Calculated properties

| compound | symmetry | case | theory | remark | result |
|---|---|---|---|---|---|
| Ni2CuIn intermetallic | I-4m2 | (100) face, 5.6-Å-thick slab | DFT-PBEsol | - | electron work function 4.63 eV |
| SrScPt2In intermetallic | I-4m2 | Zr replacing Sc (Zr_Sc), substituted fraction x = 1/5 | r2SCAN+D3(BJ)-ATM | - | substitutional energy 0.55 eV |
| ordered PtGe0.5Sn0.5 | Pmmn | (100) face, 7.9-Å-thick slab | MS-B86bl | doubtful: it includes the strain energy of another functional's geometry | E_surf 1.07 J/m² |
| CoNi7 intermetallic | P-6m2 | Al replacing Ni (Al_Ni) (site 1 of 3), substituted fraction x = 1/21 | DFT-PBEsol | - | mean density of states in a window of roughly ±0.4 eV centred on EF 1.403 states/eV per atom; spin polarization near the Fermi level -65.90 %; total magnetic moment per cell 16.6 μB; maximum spin magnetic moment on a single atom 1.779 μB |